Q: What does r²SCAN+U give for Ca₂Fe₂₂O₃₃ (#1)?
A: The mean Bader basin volume (Ca) is 12.2 Å³, the mean Bader basin volume (Fe) is 8.5 Å³ and the mean Bader basin volume (O) is 12.8 Å³.

Q: What does DFT-HSE06 give for Ac₂MnIrO₈ (#2)?
A: The sizes of the largest moments within atomic spheres (Mn) is 2.64 μB, the sizes of the largest moments within atomic spheres (Ir) is 0.42 μB and the sizes of the largest moments within atomic spheres (O) is 0.17 μB.